[HSE12] Bi2S3 (space group R-3c), (0001) surface plane, 9.3 Å film: calculated Eg^dir = 2.071 eV [lab value: Bi2S3 (Pnma): smallest direct gap 1.7 eV (electrodeposited film)]